First-principles data

- interstitial H near the interface of pseudomorphic Al0.25Ga0.75As on GaAs(001), 5.6 Å into the Al0.25Ga0.75As from interface 1, bonded to 1 As + 1 Ga at charge +1, bonded to 1 Al at charge -1: DFT-HSE06 (remark: one site in one model; a metastable level; this method missed its lab check) 0/-1 trap level above the Al₀.₂₅Ga₀.₇₅As valence band edge 0.30 eV, energy from the 0/-1 defect transition level up to the Al₀.₂₅Ga₀.₇₅As CBM 1.27 eV